monoclinic HfO2 (P21/c), Nb on Hf's site next to a vacancy of O, on the O site with 4 Hf neighbours at a mean 2.20 Å, net spin 2 μB at charge -1 and 1 μB at charge -2 by HSE06 (remark: such energies were too low in their lab check) -> vertical absorption energy for exciting an electron from the defect at charge -2 to the conduction band 1.17 eV
InGaZnO4 (P2/m), P on O's site, Ga and Zn ordered in rows, charge 0, spin 1/2, on the O site with 2 Ga and 2 Zn at a mean 2.03 Å, about Cs symmetry, nucleus: O with 1 Ga at 1.90 Å and 3 In at 2.18 to 2.24 Å, 3.09 Å from the atom with the most spin, mean of 2 alike by PBEsol on HSE06 geometries (remark: this charge is never the stable one) -> ¹⁷O isotropic hyperfine coupling constant -11.0 MHz, A_dip(¹⁷O) (A∥ = A_iso + 2A_dip) -3.56 MHz, ¹⁷O quadrupole coupling constant -1.61 MHz, site spin magnetisation (Voronoi-cell integration) 0.025 electrons
reaction CH2C(C)CC(CH)CH2* + O* → CH2C(C)CC(CH)CH* + OH* on the Ru(10-15) surface by harmonic transition-state theory on RPBE//rev-vdW-DF2 -> log10(k_f/s⁻¹) at 200 °C, per site at unit coverages -5.5, log10(k_f/s⁻¹) at 300 °C, per site at unit coverages -2.2, log10(k_f/s⁻¹) at 400 °C, per site at unit coverages 0.1, log10 of the backward rate constant in site⁻¹ s⁻¹ at 300 °C and unit coverages 4.1
amorphous In-Ga-Zn oxide (In:Ga:Zn = 4:2:3), O atom (bonded to 2 Ga and 1 Zn; 2.68 Å from the defect) at interstitial H (charge -1; as H on metal; nearest metals Ga at 1.8 Å, In at 1.8 Å, Zn at 2.5 Å, In at 2.8 Å and Ga at 2.8 Å) by r²SCAN (remark: such values missed their lab check; a learned potential made the glass; usually not the lowest form at this charge) -> C_Q (e²qQ/h) of ¹⁷O 5.83 MHz, EFG asymmetry parameter η 0.74
amorphous In-Ga-Zn oxide (In:Ga:Zn = 3:2:1), O atom (bonded to 2 In and 1 Ga; 3.21 Å from the defect) at interstitial H (charge -1; as a hydroxyl; nearest metals Ga at 2.4 Å, In at 2.8 Å, In at 2.9 Å, In at 3.1 Å and Ga at 3.1 Å) by LAK on r2SCAN geometries (remark: such values missed their lab check; a learned potential made the glass; metals trap two of the electrons, and in HSE06 such forms are almost never as stable as charge +1; includes a lasting rearrangement of the glass) -> C_Q (e²qQ/h) of ¹⁷O 5.19 MHz
MnP-type NiSi(010) / B (7 atoms/nm²) / MnP-type NiSi(010) stack, layers listed bottom to top, close-packed directions aligned by PBEsol (remark: the same calculation in r2SCAN missed its lab check; an idealized interface) -> minimum work of separation 3.77 J/m²
H loss from adsorbed SiH2N(C(CH3)(NCH(CH3)2))(CH(CH3)2) to give SiHN(C(CH3)(NCH(CH3)2))(CH(CH3)2)* and H* on the Si termination of CoSi2(111) by rev-vdW-DF2 (remark: not checked against measurements) -> Δ_rE for separately adsorbed species -0.07 eV
amorphous Ga-Zn oxide (Ga:Zn = 1:2), O atom (bonded to 2 Ga and 1 Zn at 1.81 to 1.98 Å), defect-free, quenched sample 2 by r2SCAN with semicore states (remark: such values missed their lab check; a learned potential made the glass) -> C_Q (e²qQ/h) of ¹⁷O 5.40 MHz
ordered In0.125Al0.875N (Cm), point defect Ti_In, ordered phase of the alloy by HSE06 -> Ti–N nearest-neighbour bond length for charge +1 1.90 Å, off-center distance of the Ti dopant, charge state +1 0.03 Å, Ti–N nearest-neighbour bond length for charge 0 1.97 Å, off-center distance of the Ti dopant, charge state 0 0.06 Å
HCOOH on freestanding 1L-MoS2, adsorbed as the whole molecule, 0.72 per square nanometre by r2SCAN+rVV10 -> substrate deformation energy E_def,sub 0.00 eV, E(adsorbate in adsorbed geometry) − E(relaxed free adsorbate) 0.00 eV, interaction energy between the distorted adsorbate and distorted surface -0.24 eV, E_c^nl contribution to E_ads -0.14 eV, change in zero-point energy upon adsorption 0.01 eV, harmonic wavenumber of the highest-frequency adsorbate mode 3582 1/cm
Cl adatom on clean Ir(111), adsorbate density 0.98 nm^-2 by RPBE (remark: the same calculation in r2SCAN+rVV10 missed its lab check) -> adsorbate binding energy E_b (more negative = stronger binding) -2.57 eV, adsorption energy with respect to 1/2 Cl2(g) -1.27 eV
the reaction AlBr2I* → AlBr2* + I* on Al-terminated Al3Ti(110) by harmonic transition-state theory on rev-vdW-DF2 (remark: this method missed its lab check on barriers; no saddle was found on the path) -> log10(k_f/s⁻¹) at 200 °C 12.9, log10(k_f/s⁻¹) at 300 °C 13.0, log10(k_f/s⁻¹) at 400 °C 13.1, log10 of the backward rate constant in site⁻¹ s⁻¹ at 300 °C and unit coverages 12.6, log10 γ at 300 °C, γ = reaction probability per gas-surface collision 0.0
trisilylamine adsorbed on Si(100)-(2×1), with one NH2 and one H on each dimer, and every NH2 on the same side of the row, adsorbed as the whole molecule, 0.85 per square nanometre by rev-vdW-DF2//r2SCAN+rVV10 (remark: not checked against measurements) -> adsorbate binding energy E_b (more negative = stronger binding) -0.48 eV
F–I pair (neutral atoms, isolated), most stable electronic state found, E = 0 for the dissociated atoms by scalar-relativistic r2SCAN (remark: not checked against measurements) -> interatomic potential at 0.5 Å 935.1 eV, interatomic potential at 0.6 Å 532.3 eV, interatomic potential at 0.7 Å 324.0 eV, interatomic potential at 0.8 Å 203.4 eV, interatomic potential at 0.9 Å 125.5 eV, interatomic potential at 1 Å 74.91 eV
CuAl2 (θ phase) (211) twin boundary with Ti on Cu sites, 0.74 nm² per solute atom by PBEsol (remark: not checked against measurements; a lower, rearranged form isn't counted) -> Δ(2γ_int) per solute atom in the Rice-Wang model, solute at its most stable site on either fracture surface (negative = embrittling) -0.19 eV
reaction C2H5* + O* → C2H4* + OH* on the Mo(111) surface by harmonic transition-state theory on optB88-vdW//rev-vdW-DF2 (remark: the same calculation in rev-vdW-DF2 missed its lab check on barriers) -> log10(k_f/s⁻¹) at 200 °C, per site at unit coverages 3.1, log10(k_f/s⁻¹) at 300 °C, per site at unit coverages 4.7, log10(k_f/s⁻¹) at 400 °C, per site at unit coverages 5.9, log10 of the backward rate constant in site⁻¹ s⁻¹ at 300 °C and unit coverages 7.1
Cl-loss channel forming Ru(NH2)⁻ in DEA to gaseous RuCl(NH2) by r2SCAN-D4//ωB97X-D3(BJ) (remark: not checked against measurements; a ground state's spin is unsure) -> thermochemical onset at 0 K 3.43 eV
otherwise H-covered Si(001)-2×1, reaction AsH2* + H* → AsH* + H2(g) (elimination from an adsorbed fragment; the group's H leaves with the other site's H) at the two atoms of one dimer (Ge-AsH2 and Ge-H), 2.36 nm² cell by HSE06-D3(BJ)//r2SCAN+rVV10 (remark: not checked against measurements; a spin crossing wasn't calculated; the path's product lies well above the lowest) -> reverse barrier from the adsorbed products 0.07 eV
the aqueous reaction H3PO4 + [Al(OH)3(NH2)]⁻ → NH3 + [P(O)(OH)2(OAl(OH)3)]⁻, undissociated molecules at 1 mol/L in pure water, no explicit solvent by r2SCAN-D4/SMD//B3LYP-D4 (remark: checked against only a few measurements) -> change in Gibbs energy on reaction at 25 °C -135.8 kJ/mol
clean Cu(111) surface, reaction Ru(dmbd)(CO)3 → Ru(dmbd)(CO)2* + CO* (Ru(dmbd)(CO)3 = tricarbonyl(2,3-dimethylbutadiene)ruthenium) at a full inhibitor layer of acetic acid (bound by AcOH → C2H3O2* + ½ H2; 6.7 per nm²), less one molecule per cell,, in-plane cell area 1.48 nm², pressure of the gas 10 Pa by transition-state theory on optB88-vdW//r2SCAN+rVV10 (remark: not checked against measurements; a higher saddle may lie on the way; a product has no bond to the surface, and might desorb; a surface atom is drawn up, over an unknown barrier; an unconfirmed saddle; the product can fall back, so it assumes a further step that takes 1 s; with estimated vibrations) -> log10(net TOF / s⁻¹) at 150 °C, without competing reactions -23.6, log10(net TOF / s⁻¹) at 250 °C, without competing reactions -22.3, log10(net TOF / s⁻¹) at 350 °C, without competing reactions -21.3
single Ge dopant replacing a host atom 1.8 Å under the Rh(100) surface by rev-vdW-DF2 -> vertical offset of Ge above the highest atoms of the clean substrate -1.82 Å, deviation of the germanium atom from the regular lattice position 0.01 Å, shortest Ge–Rh distance 2.61 Å, atoms-in-molecules (AIM) charge of germanium 0.57 e, largest shift in a host atom's position 0.02 Å
Al(111) + 3.6 F nm⁻² (terrace), etch step *AlF + *F → AlF2(g) (the Al is an adatom, and takes F from the terrace), surface area of 1.10 nm² per cell by r2SCAN+rVV10 (remark: not checked against measurements) -> energy change of the surface reaction up to the adsorbed products, without desorption -0.51 eV
gas-phase dissociative ionization e⁻ + MoCl4(NEt2) → MoCl4 + NEt2⁺ (rearranged) + 2 e⁻ by r2SCAN-D4//ωB97X-D3(BJ) (remark: not checked against measurements) -> thermochemical onset at 0 K 7.07 eV
Ti(OH) + F channel of gas-phase TiF(OH) dissociation by ωB97M-V//ωB97X-D3(BJ) (remark: not checked against measurements; a ground state's spin is unsure) -> dissociation energy at 0 K 6.57 eV